DFT results

crystal	space group	method	modulus of rigidity [GPa]	Young modulus [GPa]
Ni5As4S2	P-3m1	r²SCAN	34	89
La3Pd4Ge4	Immm, no. 71	r2SCAN+rVV10	33	90
Ni4GeP	Pnma	r²SCAN	54	147
Ge2NbOF7	P2_1, no. 4	r2SCAN+rVV10	15	38
KBa3BiZn2Ge3O14	P21	r²SCAN	28	74
Nb3SbSe6	P6_322, no. 182	r2SCAN+rVV10	43	107
Ti2Nb3S4	C2/m, no. 12	GGA-PBEsol	78	193
Sc4C2SbH2	P6_3/mmc, no. 194	r²SCAN	74	181
Ca4In7RhO16	Pm, no. 6	r²SCAN	73	189
BaPtSb	P-6m2, no. 187	r²SCAN	24	65
κ-Hf9Re4Co	-	r²SCAN	74	194
WRu3	P6_3/mmc, no. 194	r²SCAN	173	443
LiIr	P-6m2, no. 187	r²SCAN	67	176
KLaTa2O7	P4122	GGA-PBEsol	94	235
Na2PdPtIn	P3m1, no. 156	r2SCAN+rVV10	19	52
Na2ZnTiS4	I-4	r²SCAN	10	28
HfNTe	P2/c, no. 13	r²SCAN	19	47
Zr3BeSi3	Cmcm, no. 63	r²SCAN	103	251
Zr2Ge2SbTe	P4mm, no. 99	r²SCAN	63	155
Ba3MgAu5	P63/mcm	r²SCAN	15	39
Ti2Se3S	R-3m, no. 166	r²SCAN	29	72
Fe5Pt3	Cmmm	r²SCAN	54	149
ZnMoO4 (zinc molybdate)	Cmcm, no. 63	r²SCAN	38	96
raspite (lead tungstate)	-	r²SCAN	29	75